DFT results

Q: What does r²SCAN give for Pa2OsAs (R-3m)?
A: The formation enthalpy is -0.75 eV atom⁻¹.